DFT results

ωB97M-V/SMD//B3LYP-D4 run on the aqueous cleavage of the Si-O bond of Si(CH3)2(OH)-OSi(OH)3 (a cluster model of a low-k organosilicate) by H2F3⁻, 3 further explicit waters, etchant at 1 mol/L, an alternative to the lowest path found, associative path (remark: this method missed its lab check) finished: largest free energy barrier at 25 °C measured from the reactants or any preceding minimum = 69.3 kJ mol⁻¹
ωB97M-V/C-PCM//B3LYP-D4 run on the aqueous cleavage of the Si-Si bond of SiF3-Si(SiH3)(GeH3)2 (a cluster model of SiGe) by HF, 3 further explicit waters, etchant at 1 mol/L, associative path (remark: this method missed its lab check; B3LYP-D4 and ωB97M-V disagree, so the saddle may be misplaced; a lower path may exist) finished: largest free energy barrier at 25 °C measured from the reactants or any preceding minimum = 94.2 kJ mol⁻¹, log10 of the Eyring rate constant per bond (s⁻¹) at 25 °C and 1 M etchant = -3.7
LC-ωPBE-D3(BJ)/SMD//B3LYP-D4 run on the aqueous cleavage of the Ge-Se bond of GeH2(OH)-SeGeH3 (a cluster model of GeSe) by H3PO4, 3 further explicit waters, etchant at 1 mol/L, direct path with no adduct (remark: this method missed its lab check; rough, as its top isn't a saddle) finished: largest free energy barrier at 25 °C measured from the reactants or any preceding minimum = 80.9 kJ mol⁻¹, log10 of the Eyring rate constant per bond (s⁻¹) at 25 °C and 1 M etchant = -1.4
PBE0-D3(BJ)/SMD//B3LYP-D4 run on Si–N bond-breaking reaction between H2PO4⁻ and a cluster mimicking silicon nitride (SiH(OH)2-NHSiH3) under aqueous conditions, associative pathway, 3 additional explicit waters, etchant concentration 1 mol/L (remark: this method missed its lab check; ωB97M-V's Si-N barriers are far below those from measured etch rates) finished: largest free energy barrier at 25 °C measured from the reactants or any preceding minimum = 58.0 kJ mol⁻¹, log10 of the Eyring rate constant per bond (s⁻¹) at 25 °C and 1 M etchant = 2.6